Computed values

crystal & case & functional & remark & initial-state chemical shift of the O 1s binding energy from its mean in the defect-free film [eV] & O 1s binding energy shift in the initial-state approximation, relative to the same atom without the defect [eV] \\
\hline
amorphous InGaZnO4 & O atom (bonded to 1 In, 1 Ga and 1 Zn; 3.63 Å from the defect) at interstitial H (charge +1; as a hydroxyl; nearest metals Ga at 2.4 Å, Zn at 2.6 Å, Ga at 2.6 Å, Ga at 3.1 Å and Zn at 3.1 Å) & r²SCAN & not checked against measurements; a learned potential made the glass; without the cell's charged background, about 0.2 eV higher per unit of positive charge; with the core hole its sign may differ & 0.10 & 0.07 \\